| compound | case | functional | remark | lower bound on log10(r_uptake on Cu(111) / r_uptake on SiO₂) at 150 °C | lower bound on log10(r_uptake on Cu(111) / r_uptake on SiO₂) at 250 °C | upper bound of log_10(r_Cu(111)/r_SiO₂), r = uptake rate, at 150 °C | upper bound of log_10(r_Cu(111)/r_SiO₂), r = uptake rate, at 250 °C |
|---|---|---|---|---|---|---|---|
| bare Cu(111) vs. a-SiO₂ (4.1 OH/nm²) | initial uptake of trichloro(cyclopentadienyl)hafnium after the inhibitor (dimethylamino)trimethylsilane (100 Pa; a full layer wherever it stays), precursor at 10 Pa | transition-state theory on optB88-vdW//r2SCAN+rVV10 (no better than guessing on published processes) | r2SCAN+rVV10 missed its lab check on sticking probabilities; first steps on ideal surfaces, not a film's selectivity; one patch of a glass that a learned potential made; the limits are for a further step that takes 1 s or no time; the slab has a lower form; this approach missed its lab check on selectivity; uptake on SiO2 may be too high | 11.7 | 7.3 | 20.6 | 17.7 |